Calculated properties

amorphous InGaZnO$_{4}$ with a low mass density of 4.75 g cm⁻³, Ga atom (bonded to 4 O; 2.51 Å from the defect) at interstitial H (charge +1; as a hydroxyl; nearest metals Ga at 2.5 Å, Ga at 2.5 Å, Zn at 2.6 Å, In at 2.9 Å and In at 3.2 Å)
functional: r2SCAN
remark: such values missed their lab check; a learned potential made the glass; the structure isn't a minimum in HSE06
⁷¹Ga quadrupole coupling constant (C_Q): 16.1 MHz
asymmetry η$_{Q}$ of the quadrupole coupling tensor: 0.62